First-principles data

Formula & Case & Functional & Remark & Quadrupole coupling C_Q of ¹⁷O [MHz] \\
\hline
amorphous InGaZnO4 of low density (5.24 g/cm³) & O atom (bonded to 2 In and 2 Zn; 3.68 Å from the defect) at an O vacancy holding one H (charge +1; as H on metal; the missing O was bonded to 1 In, 1 Ga and 1 Zn; nearest metals Ga at 1.5 Å, Zn at 2.4 Å, In at 3.3 Å, Zn at 3.4 Å and Zn at 3.4 Å) & LAK on r2SCAN geometries & such values missed their lab check; a learned potential made the glass & 2.40 \\